DFT results

Crystal	Space group	Theory	Remark	E_mix (ref. La2Pd4AgGa3 and La2Pt4AgGa3, both P-4m2) [meV/atom]
La4PdPt7Ag2Ga6	I-42m, no. 121	HSE06	doubtful: it includes the strain energy of another functional's geometry	-3.045